DFT results

compound & space group & system & functional & remark & maximum change in position of a host atom [Å] \\
\hline
rhombohedral BaAu$_6$Si$_8$ & R$\bar{3}$, No. 148 & neutral native Si interstitial (Si$_\text{i}$), 30-atom cell & r²SCAN & - & 0.695 \\
trigonal LiCaGaF$_6$ & P312, No. 149 & neutral native F interstitial (F$_\text{i}$), 27-atom cell & HSE06 & - & 0.447 \\
triclinic Nb$_3$WO$_6$ & P1, No. 1 & neutral H at an interstitial site (H$_\text{i}$), 30-atom cell & r²SCAN & doubtful: the cells may differ in a second way, such as a distortion that only some of them made, so their differences needn't come from the stated change & 0.428 \\
monoclinic Cd$_5$ZnS$_5$Te & Cm, No. 8 & neutral H at an interstitial site (H$_\text{i}$), 36-atom cell & r²SCAN & - & 1.218 \\